{"formula": "NaAcSbH", "sg": "P-6m2", "xc": "rVV10", "volume [Å³ per atom]": 24.1}
{"formula": "Ti2SiC", "sg": "P4/mmm, no. 123", "xc": "MS-B86bl", "volume [Å³ per atom]": 13.4}
{"formula": "NbNi6Al", "sg": "P-6m2, no. 187", "xc": "r²SCAN+rVV10", "theoretical band gap [eV]": 0.00}
{"formula": "Co3NiSi8", "sg": "Pm-3m, no. 221", "case": "+1.5% equibiaxial strain in (110)", "xc": "HISS", "density of states within about 0.4 eV of the Fermi level [states/eV per atom]": 0.237, "energy relative to the unstrained cell [meV/atom]": 4.172, "mean in-plane stress, positive in tension [GPa]": 3.917}
{"formula": "Na2PbI4", "sg": "Cmmm, no. 65", "case": "-1.2% equibiaxial strain in (001)", "xc": "r2SCAN", "longest distance from Na to its first shell of neighbours [Å]": 3.234, "strain normal to the (001) plane [%]": 0.719}
{"formula": "sodium tellurate(IV)", "sg": "P321, no. 150", "xc": "TASK", "theoretical band gap [eV]": 4.22}
{"formula": "FeV", "sg": "Pm-3m", "case": "-1% biaxial strain in the (001) plane", "xc": "PET-OMat-S (machine-learned potential)", "energy relative to the unstrained cell [meV/atom]": 1.016, "mean in-plane stress, positive in tension [GPa]": -1.483}
{"formula": "Mg2ZnO3", "sg": "Pmmm", "xc": "PBEsol", "remark": "without LO-TO splitting", "top optical phonon [cm⁻¹]": 605}
{"formula": "YZnSn2", "sg": "P4/nmm, no. 129", "case": "+0.5% equibiaxial strain in (001)", "xc": "r2SCAN", "lowest optical phonon at the zone centre (negative if imaginary) [cm⁻¹]": 49.19}
{"formula": "RbLiGa2S4", "sg": "I-4, no. 82", "xc": "PET-OMAD-S (machine-learned potential)", "energy of formation [eV per atom]": -0.94}
{"formula": "Li2TlPBr6", "sg": "R-3, no. 148", "xc": "r2SCAN", "volume [Å³ per atom]": 30.1}
{"formula": "BeCN2", "sg": "I-4m2, no. 119", "xc": "PET-OMat-S (machine-learned potential)", "volume [Å³ per atom]": 9.6}
{"formula": "NbMo", "sg": "Imma, no. 74", "xc": "r2SCAN", "density of states within about 0.2 eV of the Fermi level [states/eV per atom]": 0.582, "mean Fermi velocity [10⁵ m/s]": 6.793, "Drude plasma energy (mean over directions) [eV]": 7.219, "resistivity times mean free path, ρλ (mean over directions) [10⁻¹⁶ Ω m²]": 7.938}
{"formula": "La2Rh3Ge", "sg": "R-3m, no. 166", "xc": "vdW-DF3-opt2", "density of states within about 0.2 eV of the Fermi level [states/eV per atom]": 0.525}
{"formula": "w-aluminium nitride", "case": "uniaxial strain ∥ [0001]: +1%, transverse dimensions constant", "xc": "PET-OMat-S (machine-learned potential)", "lowest optical phonon at the zone centre (negative if imaginary) [cm⁻¹]": 233.8}
{"formula": "Ba2SrAu", "sg": "P4/mmm, no. 123", "xc": "r2SCAN", "resistivity at 300 K [μΩ cm]": 37.4}
{"formula": "LiMgZn3Al", "sg": "R3m, no. 160", "xc": "PBEsol", "volume [Å³ per atom]": 16.0}
{"formula": "CuAlSnSe4", "sg": "I-4, no. 82", "case": "(001)-plane biaxial strain: +2%, cell clamped out of plane", "xc": "LDA", "remark": "without LO-TO splitting", "top optical phonon [cm⁻¹]": 341}
{"formula": "AlAsSiSe", "sg": "P3m1", "case": "+1% uniaxial strain along [11-20]", "xc": "HSE06+D3", "lowest optical phonon at the zone centre (negative if imaginary) [cm⁻¹]": 68.79}
{"formula": "RbTe", "sg": "Pbam, no. 55", "case": "same cell size and shape as CsTe", "xc": "r2SCAN", "theoretical smallest direct gap [eV]": 1.156}
{"formula": "Cs2ZrBr5I", "sg": "I4mm, no. 107", "xc": "DD-RSH-CAM", "theoretical band gap [eV]": 4.70}
{"formula": "Ta2CrIr", "sg": "P4/mmm, no. 123", "case": "-2.4% equibiaxial strain in (001)", "xc": "r2SCAN", "strain normal to the (001) plane [%]": 3.093}
{"formula": "Ti4RhPd", "sg": "P4/mmm, no. 123", "case": "-2% equibiaxial strain in (001)", "xc": "AM05", "volume [Å³ per atom]": 15.1}
{"formula": "Li3Y2ScS3Te3", "sg": "P31m", "xc": "PBEsol", "hole mass (harmonic mean over directions) [m_e]": 0.340, "shear modulus (Hill average) [GPa]": 14.93, "Young's modulus (Hill average) [GPa]": 40.08, "highest zone-centre vibration of the computed cell [cm⁻¹]": 383.1, "energy of mixing from LiYSTe and LiScSTe in the P3m1 structure [meV/atom]": 4.727, "Poisson's ratio (Hill average)": 0.342}
{"formula": "Pt5AlSn", "sg": "P4/mmm, no. 123", "xc": "r2SCAN", "volume [Å³ per atom]": 16.7}
{"formula": "SrHfCuAs2", "sg": "I-4m2, no. 119", "xc": "r2SCAN", "density of states within about 0.2 eV of the Fermi level [states/eV per atom]": 0.599}
{"formula": "AlB2P3", "sg": "P3m1, no. 156", "xc": "OFR2", "theoretical band gap [eV]": 0.38}
{"formula": "Ca2PdCuP2", "sg": "P-6m2, no. 187", "xc": "r2SCAN", "resistivity times mean free path, ρλ (along c) [10⁻¹⁶ Ω m²]": 30860}
{"formula": "Pt2AuZn3", "sg": "P4/mmm, no. 123", "xc": "AM05", "volume [Å³ per atom]": 14.4}
{"formula": "ordered AlP0.8As0.2", "sg": "R3m, no. 160", "xc": "r2SCAN", "energy of formation [eV per atom]": -0.72}
{"formula": "AlGaSnI6", "sg": "R3", "xc": "HSE06+D3", "highest zone-centre vibration of the computed cell [cm⁻¹]": 373.5, "energy of mixing from Ga2SnI6 and Al2SnI6 in the R3 structure [meV/atom]": -12.85}
{"formula": "H2HgNCl", "sg": "Pmma, no. 51", "case": "-0.5% axial strain in the [010] direction", "xc": "DD-r²SCANH", "theoretical band gap [eV]": 5.00}